DFT results

At the HSE06 level, a Mn$_{Ge}$ center in germanium (at the measured lattice, charge -1, spin 2, about Cs symmetry, nucleus: Ge with 3 Ge at 2.42 to 2.46 Å and 1 Mn at 2.46 Å, 2.46 Å from the atom with the most spin, mean of 2 alike) (remark: the isotropic part lacks core polarization) shows an isotropic ⁷³Ge hyperfine coupling a of 6.86 MHz and an axial ⁷³Ge hyperfine coupling b (A∥ = a + 2b) of 0.84 MHz.
According to HSE06, a nearest-neighbor Ga$_{Ge}$–Ga$_{Ge}$ pair in rutile germanium dioxide (charge 0, spin 1, about Cs symmetry, nucleus: Ge with 6 O at 1.82 to 1.93 Å, 1.93 Å from the atom with the most spin) (remark: the isotropic part lacks core polarization) has an isotropic ⁷³Ge hyperfine coupling a of 4.72 MHz and an axial ⁷³Ge hyperfine coupling b (A∥ = a + 2b) of 0.14 MHz.